{"compound": "Hf4N5Zr", "space_group": "#166", "method": "DFT-PBEsol", "density of states N(E) averaged over approximately EF ± 0.2 eV [states/eV per atom]": 0.327}
{"compound": "Hf3Si8Ti5", "space_group": "#25", "method": "r2SCAN+rVV10", "density of states N(E) averaged over approximately EF ± 0.4 eV [states/eV per atom]": 0.470}
{"compound": "SnSe (tin selenide)", "system": "two-dimensional crystal", "method": "DFT-PBE", "remark": "doubtful: the cell's symmetry or starting geometry may have kept it from a lower structure", "calculated band gap Eg [eV]": 0.82}
{"compound": "GeO8Si3", "space_group": "#5", "method": "DFT (LDA)", "calculated Eg^dir [eV]": 4.840}
{"compound": "B2Ga2N3P", "space_group": "#25", "system": "external pressure of 8 GPa", "method": "PBE+D3(BJ)", "longest Ga bond length in the first coordination shell [Å]": 1.953, "ΔV/V [%]": -8.021}
{"compound": "GeO4Si", "space_group": "#31", "method": "HSE06@PBE", "calculated band gap Eg [eV]": 4.88}
{"compound": "BaCaHf2O6", "space_group": "#123", "method": "DFT-PBE", "atomic volume [Å³/atom]": 14.3}
{"compound": "Na5RbS6", "space_group": "#38", "system": "(010)-plane biaxial strain: +3%", "method": "WC", "directionally averaged hole effective mass (harmonic mean) [m0]": 1.248, "E(ε) − E(0) [meV per atom]": 5.283, "avg. in-plane stress (+ = tension) [GPa]": 1.073}
{"compound": "Fe2CoPt", "space_group": "Cmmm", "method": "TPSS", "remark": "doubtful: it includes the strain energy of another functional's geometry", "formation enthalpy [eV per atom]": -0.04}
{"compound": "AlO6TiY2", "space_group": "#123", "method": "optB88-vdW", "net magnetic moment μ [Bohr magnetons per atom]": 0.06}
{"compound": "AlGaInSb3", "space_group": "#1", "system": "56% unlike-species pairs, P1 ordering", "method": "PET-OMAD-S (machine-learned potential)", "formation enthalpy [eV per atom]": -0.10}
{"compound": "InGaZnO4 (IGZO)", "space_group": "#160", "system": "(0001)-plane biaxial strain: -1%", "method": "DFT-PBEsol", "atomic volume [Å³/atom]": 11.5}